Simulation summary

1. MgCoS2 (space group I-42d): r2SCAN+rVV10 net magnetization 0.00 μB/atom